According to rev-vdW-DF2, SiF2(CH3)2 adsorbed on Pt(111) (remark: this method missed its lab check on binding energies) has an adsorption Gibbs free energy ΔG_ads(T, p) at T = 200 °C and p = 10 Pa, harmonic approximation of 0.74 eV, an adsorption Gibbs free energy ΔG_ads(T, p) at T = 300 °C and p = 10 Pa, harmonic approximation of 0.97 eV and an adsorption Gibbs free energy ΔG_ads(T, p) at T = 400 °C and p = 10 Pa, harmonic approximation of 1.19 eV. According to rev-vdW-DF2, SiH₂Br₂ on Si-terminated ZrSi₂(021) (cell axes c < a < b) (remark: this method missed its lab check on binding energies) has an adsorption Gibbs free energy ΔG_ads(T, p) at T = 200 °C and p = 10 Pa, harmonic approximation of 0.72 eV, an adsorption Gibbs free energy ΔG_ads(T, p) at T = 300 °C and p = 10 Pa, harmonic approximation of 0.98 eV and an adsorption Gibbs free energy ΔG_ads(T, p) at T = 400 °C and p = 10 Pa, harmonic approximation of 1.22 eV. According to rev-vdW-DF2, MoOI₂ adsorbed on tetragonal MoSi₂(110) with mixed Mo/Si termination (remark: this method missed its lab check on binding energies) has an adsorption Gibbs free energy ΔG_ads(T, p) at T = 200 °C and p = 10 Pa, harmonic approximation of -3.70 eV, an adsorption Gibbs free energy ΔG_ads(T, p) at T = 300 °C and p = 10 Pa, harmonic approximation of -3.38 eV and an adsorption Gibbs free energy ΔG_ads(T, p) at T = 400 °C and p = 10 Pa, harmonic approximation of -3.07 eV. At the rev-vdW-DF2 level, N(CH₃)₃ surface species on a Ni₂Al₃(101̄1) slab with aluminum termination (remark: this method missed its lab check on binding energies) shows an adsorption Gibbs free energy ΔG_ads(T, p) at T = 200 °C and p = 10 Pa, harmonic approximation of 0.19 eV, an adsorption Gibbs free energy ΔG_ads(T, p) at T = 300 °C and p = 10 Pa, harmonic approximation of 0.45 eV and an adsorption Gibbs free energy ΔG_ads(T, p) at T = 400 °C and p = 10 Pa, harmonic approximation of 0.70 eV. At the r2SCAN+rVV10//rev-vdW-DF2 level, Al(C2H5)3 adsorbed on Al-terminated D023-ZrAl3(110) (remark: the same calculation in rev-vdW-DF2 missed its lab check on binding energies; some starts fell apart, so it may be short-lived) shows an adsorption Gibbs free energy ΔG_ads(T, p) at T = 200 °C and p = 10 Pa, harmonic approximation of -0.07 eV, an adsorption Gibbs free energy ΔG_ads(T, p) at T = 300 °C and p = 10 Pa, harmonic approximation of 0.23 eV and an adsorption Gibbs free energy ΔG_ads(T, p) at T = 400 °C and p = 10 Pa, harmonic approximation of 0.52 eV. At the r2SCAN+rVV10//rev-vdW-DF2 level, Al(CH3CH(CH2)CH3)2(iPr-amd) adsorbed on Al-terminated NiAl(100) (iPr-amd: N,N'-diisopropylacetamidinate) (remark: the same calculation in rev-vdW-DF2 missed its lab check on binding energies) shows an adsorption Gibbs free energy ΔG_ads(T, p) at T = 200 °C and p = 10 Pa, harmonic approximation of -0.49 eV, an adsorption Gibbs free energy ΔG_ads(T, p) at T = 300 °C and p = 10 Pa, harmonic approximation of -0.12 eV and an adsorption Gibbs free energy ΔG_ads(T, p) at T = 400 °C and p = 10 Pa, harmonic approximation of 0.26 eV. According to rev-vdW-DF2, Al(CH3CH(CH2)CH3)2I adsorbed on Al/Cu-terminated θ-CuAl2(101) (remark: this method missed its lab check on binding energies; some starts fell apart, so it may be short-lived) has an adsorption Gibbs free energy ΔG_ads(T, p) at T = 200 °C and p = 10 Pa, harmonic approximation of -0.05 eV, an adsorption Gibbs free energy ΔG_ads(T, p) at T = 300 °C and p = 10 Pa, harmonic approximation of 0.24 eV and an adsorption Gibbs free energy ΔG_ads(T, p) at T = 400 °C and p = 10 Pa, harmonic approximation of 0.52 eV. According to rev-vdW-DF2, cyclo[CH(SiI₃)CHCHCHCH](ads) on CoSi₂(110), Co/Si-terminated (remark: this method missed its lab check on binding energies) has an adsorption Gibbs free energy ΔG_ads(T, p) at T = 200 °C and p = 10 Pa, harmonic approximation of -0.11 eV, an adsorption Gibbs free energy ΔG_ads(T, p) at T = 300 °C and p = 10 Pa, harmonic approximation of 0.23 eV and an adsorption Gibbs free energy ΔG_ads(T, p) at T = 400 °C and p = 10 Pa, harmonic approximation of 0.57 eV. According to optB88-vdW//rev-vdW-DF2, SiCl₃N(CH₃)₂ adsorbed on the (010) surface of NiSi with mixed Ni/Si termination (lattice parameters b < a < c) (remark: the same calculation in rev-vdW-DF2 missed its lab check on binding energies) has an adsorption Gibbs free energy ΔG_ads(T, p) at T = 200 °C and p = 10 Pa, harmonic approximation of 0.53 eV, an adsorption Gibbs free energy ΔG_ads(T, p) at T = 300 °C and p = 10 Pa, harmonic approximation of 0.80 eV and an adsorption Gibbs free energy ΔG_ads(T, p) at T = 400 °C and p = 10 Pa, harmonic approximation of 1.06 eV. According to optB88-vdW//rev-vdW-DF2, H2O adsorbed on Rh(100) (remark: the same calculation in rev-vdW-DF2 missed its lab check on binding energies) has an adsorption Gibbs free energy ΔG_ads(T, p) at T = 200 °C and p = 10 Pa, harmonic approximation of 0.50 eV, an adsorption Gibbs free energy ΔG_ads(T, p) at T = 300 °C and p = 10 Pa, harmonic approximation of 0.70 eV and an adsorption Gibbs free energy ΔG_ads(T, p) at T = 400 °C and p = 10 Pa, harmonic approximation of 0.89 eV. At the r2SCAN+rVV10//rev-vdW-DF2 level, HCl on η2-CuAl(001) with mixed Al/Cu termination (cell axes ordered b < c < a) (remark: the same calculation in rev-vdW-DF2 missed its lab check on binding energies) shows an adsorption Gibbs free energy ΔG_ads(T, p) at T = 200 °C and p = 10 Pa, harmonic approximation of 0.63 eV, an adsorption Gibbs free energy ΔG_ads(T, p) at T = 300 °C and p = 10 Pa, harmonic approximation of 0.83 eV and an adsorption Gibbs free energy ΔG_ads(T, p) at T = 400 °C and p = 10 Pa, harmonic approximation of 1.03 eV. According to rev-vdW-DF2, CH4 adsorbed on Si/Ti-terminated Ti5Si3(0001) (remark: this method missed its lab check on binding energies; the program warned about an electronic state) has an adsorption Gibbs free energy ΔG_ads(T, p) at T = 200 °C and p = 10 Pa, harmonic approximation of 0.70 eV, an adsorption Gibbs free energy ΔG_ads(T, p) at T = 300 °C and p = 10 Pa, harmonic approximation of 0.89 eV and an adsorption Gibbs free energy ΔG_ads(T, p) at T = 400 °C and p = 10 Pa, harmonic approximation of 1.07 eV. At the optB88-vdW//rev-vdW-DF2 level, CH₄* on ScSi(010) (Sc/Si termination, cell with c < a < b) (remark: the same calculation in rev-vdW-DF2 missed its lab check on binding energies) shows an adsorption Gibbs free energy ΔG_ads(T, p) at T = 200 °C and p = 10 Pa, harmonic approximation of 0.61 eV, an adsorption Gibbs free energy ΔG_ads(T, p) at T = 300 °C and p = 10 Pa, harmonic approximation of 0.79 eV and an adsorption Gibbs free energy ΔG_ads(T, p) at T = 400 °C and p = 10 Pa, harmonic approximation of 0.96 eV. According to rev-vdW-DF2, the HF/HfSi(210) adsorption system (Si-terminated surface, crystal axes chosen so that b < c < a) (remark: this method missed its lab check on binding energies) has an adsorption Gibbs free energy ΔG_ads(T, p) at T = 200 °C and p = 10 Pa, harmonic approximation of 0.38 eV, an adsorption Gibbs free energy ΔG_ads(T, p) at T = 300 °C and p = 10 Pa, harmonic approximation of 0.59 eV and an adsorption Gibbs free energy ΔG_ads(T, p) at T = 400 °C and p = 10 Pa, harmonic approximation of 0.80 eV.